| Crystal | Symmetry | Theory | Remark | K0 [GPa] |
|---|---|---|---|---|
| Nd3SiN | Pm-3m | DFT-PBEsol | - | 74 |
| YAgCuSi₂ | I4̄m2, #119 | DFT-PBEsol | - | 120 |
| Ga5SbAs4 | I-4 | MACE-MPA-0 (machine-learned potential) | - | 56 |
| SiCN2 | Pmn21 | PET-OMat-S (machine-learned potential) | - | 238 |
| Ba₄SiGe₃O₁₂ | P1, #1 | DFT-HSE06 | - | 53 |
| Hf₄N₃O | Cmmm, #65 | MACE-MPA-0 (machine-learned potential) | - | 256 |
| AgSbO₂ | Pnma, #62 | DFT-PBEsol | - | 23 |
| Au7Sn | Fm-3m | DFT-PBEsol | - | 152 |
| CsLiMnTe₂ | I4̄m2, #119 | DFT-PBEsol | not the ground state | 21 |
| Cd₂Gd₂NiPtGe₄ | C222, #21 | DFT-PBEsol | - | 104 |
| MgGa₂TeSe₃ | P1, #1 | DFT-PBEsol | - | 34 |
| ScNbP2 | R-3m | MACE-MPA-0 (machine-learned potential) | - | 117 |